Simulation summary

r²SCAN on r²SCAN+rVV10 geometries run on vacuum-separated ZrO2 (010) slab containing 6 cation layers and constructed from the monoclinic structure (space group P21/c), substitutional NH on O sites, 1 per side per 27 Å² cell (remark: not checked against measurements; sensitive to the arrangement of H) finished: unsigned vacuum potential jump ΔV_vac between opposite faces = 0.00 eV
RPBE at r²SCAN's lattice run on quartz (silicon(IV) oxide) (space group P3_221, trigonal), Cu-N pair (Cu_i–N_O), charge +2, C1 symmetry, local vibrational mode: the only one, in a phonon gap (remark: its lab check passed, but had no case like this) finished: harmonic frequency ω = 934 cm-1
B2GP-PLYP-D3(BJ)//ωB97X-D3(BJ) run on gas-phase DEA pathway of RhF2(NH2) with RhF2⁻ as the ionic fragment and NH2 as the neutral fragment (remark: not checked against measurements; a ground state's spin is unsure) finished: reaction threshold energy from thermochemistry at 0 K = -0.79 eV
PBE0-D3(BJ)/SMD//B3LYP-D4 with no outer waters run on the aqueous conversion of [TiO(C2H6O7P2)(H2O)3] (distorted octahedral, singlet, ligand bound by 2 phosphoryl O, protonated at alcohol O and phosphoryl O ×2) to [Ti(C2H6O7P2)(OH)2(H2O)] (octahedral, singlet, ligand bound by 1 alcohol OH and 2 phosphoryl O, protonated at coordinated alcohol O and phosphoryl O ×2), balanced by liquid water; ligand, in any protonation state: 1-hydroxyethane-1,1-diphosphonate (remark: not checked against measurements) finished: standard Gibbs energy difference (products − reactants) at 25 °C = 3.4 kJ mol⁻¹
PBEsol ΔSCF on r²SCAN+rVV10 geometries run on β-Si3N4(0001) with 6.0 F and 6.0 NH per nm², O atom (in C4H12HfO4; bonded to C and Hf; one of 2 alike) of reacted Hf(OMe)4 (turned into C4H12FHfO4 (with F from the slab, on Si)), at a coverage of 0.67/nm² (remark: not checked against measurements; other products may be lower) finished: binding-energy shift ΔEb of the O 1s photoemission peak, with O attached to C and Hf in gaseous hafnium(IV) methoxide as the reference = -0.71 eV
PBEsol on HSE06 geometries run on monoclinic indium gallium zinc oxide (space group P2/m, monoclinic), Os-for-Ga substitution (Os_Ga), Ga and Zn ordered in rows, charge +2, spin 1/2, about Cs symmetry, nucleus: O with 1 Os at 1.98 Å and 3 In at 2.25 to 2.28 Å, 1.98 Å from the atom with the most spin finished: ¹⁷O Fermi contact term = 0.40 MHz, uniaxial hyperfine constant b of the oxygen-17 nucleus (A∥ = a + 2b) = -9.05 MHz, ¹⁷O nuclear quadrupole coupling e²Qq/h = -3.24 MHz, spin density integrated over the atom's Voronoi cell = 0.070 electrons
PBEsol on HSE06 geometries run on baddeleyite-type hafnium dioxide, interstitial Mo (Mo_i), charge +1, spin 1/2, about C1 symmetry, nucleus: O with 4 Hf at 2.15 to 2.40 Å and 1 Mo at 2.20 Å, 2.2 Å from the atom with the most spin finished: ¹⁷O Fermi contact term = -1.65 MHz, uniaxial hyperfine constant b of the oxygen-17 nucleus (A∥ = a + 2b) = -2.53 MHz, ¹⁷O nuclear quadrupole coupling e²Qq/h = -2.35 MHz, spin density integrated over the atom's Voronoi cell = 0.023 electrons
hybrid DFT (HSE06) run on wurtzite ZnO with Mg on 66.7% of the cation sites, stress-free, one quasi-random Mg32Zn16O48 cell, single domain (remark: the same calculation in r2SCAN+rVV10 missed its lab check) finished: piezoelectric strain constant d33 = 17.2 pm/V, piezoelectric strain constant d31 = -7.3 pm/V, piezoelectric strain constant d15 = -7.6 pm/V, effective piezoelectric coefficient d33,f of a clamped film along c = 8.97 pm/V
a collision-limit estimate on r²SCAN-D4//PBE0-D3(BJ) run on the gas-phase reaction ReBr3 → ReBr2 + Br (remark: not checked against measurements) finished: log10 of the upper limit to the high-pressure-limit rate constant (s⁻¹) at 200 °C = -15.3, log10 of the upper limit to the high-pressure-limit rate constant (s⁻¹) at 300 °C = -10.0, log10 of the upper limit to the high-pressure-limit rate constant (s⁻¹) at 400 °C = -6.2
DFT (r2SCAN) run on amorphous mixed oxide of indium, gallium and zinc in the atomic proportions 3:1:2, O atom (neighbours Zn at 2.03 Å (which has 4 O), In at 2.12 Å (6 O), In at 2.14 Å (5 O), Zn at 2.23 Å (4 O); 3.64 Å from the defect) at an O vacancy holding two H (charge 0; as two H on metals; the missing O was bonded to 2 In, 1 Ga and 1 Zn; nearest metals In at 2.1 Å, In at 2.1 Å, Ga at 2.3 Å, Zn at 2.8 Å and Ga at 3.3 Å) (remark: such values missed their lab check; a learned potential made the glass; includes a lasting rearrangement of the glass) finished: nuclear quadrupole coupling constant C_Q of ¹⁷O = 2.55 MHz, EFG tensor asymmetry = 0.52
optB86b-vdW on r²SCAN geometries run on tetragonal dimolybdenum nitride (space group I4_1/amd, tetragonal), Ni-for-N substitution (Ni_N), chemical potentials bounded by the elemental phases or spontaneous vacancy formation, competing compounds not considered (remark: not checked against measurements; the host's order may not be its lowest; the perfect host can distort, which makes this less sure) finished: dissolution energy of Ni from bulk Ni (Mo-rich) = 3.44 eV, dissolution energy of Ni from bulk Ni (N-rich) = 3.95 eV
r²SCAN-D4/SMD//B3LYP-D4 run on formation of GeF2(SiH3)2 and SiH4 from HF and GeF(SiH3)3 in aqueous solution, 1 M in pure H2O, no dissociation, no explicit solvent waters (remark: checked against only a few measurements; the continuum hydrates HF too weakly) finished: ΔG_rxn at 25 °C = -50.8 kJ mol⁻¹